Computed values

w-aluminum nitride, Ti at the Al position, charge -1, spin 1, about C3v symmetry, nucleus: Al with 4 N at 1.84 to 1.92 Å, 3.22 Å from the atom with the most spin, mean of 3 alike / DFT-HSE06 (remark: the isotropic part lacks core polarization) / aluminum-27 A-tensor principal value closest to zero 1.93 MHz / intermediate-magnitude principal component of A(²⁷Al) 2.65 MHz / ²⁷Al principal hyperfine constant A$_{ii}$ (largest in magnitude) 2.98 MHz